Crystal	System	Functional	Remark	Isotropic ¹¹¹Cd hyperfine coupling a [MHz]	Axial ¹¹¹Cd hyperfine coupling b (A∥ = a + 2b) [MHz]
beta-gallia	Cd_Ga, charge +1, spin 1, on the Ga site with 6 O at a mean 2.00 Å, about Cs symmetry, nucleus: Cd with 6 O at 2.06 to 2.20 Å, part of the defect, 2.17 Å from the atom with the most spin	PBEsol on HSE06 geometries	the isotropic part lacks core polarization	205	8.90